DFT results

guanajuatite (Bi$_2$Se$_3$), -1.5% uniaxial strain along [010] / PBEsol / energy relative to the unstrained cell: 1.188 meV/atom / uniaxial stress, positive in tension: -0.917 GPa
orthorhombic Au$_2$Cs$_4$AsP (Amm2, orthorhombic), -0.8% uniaxial strain along [100] / PET-OMAD-S (machine-learned potential) / energy relative to the unstrained cell: 0.106 meV/atom / uniaxial stress, positive in tension: -0.124 GPa
monoclinic PdLa$_4$O$_7$ (C2/m, monoclinic), +1% uniaxial strain along [001], other dimensions held / PBEsol / energy relative to the unstrained cell: 0.804 meV/atom / uniaxial stress, positive in tension: 1.794 GPa
monoclinic Ir$_4$Fe (C2/m, monoclinic), -2% biaxial strain in the (001) plane / PET-OMat-S (machine-learned potential) / energy relative to the unstrained cell: 22.98 meV/atom / mean in-plane stress, positive in tension: -14.59 GPa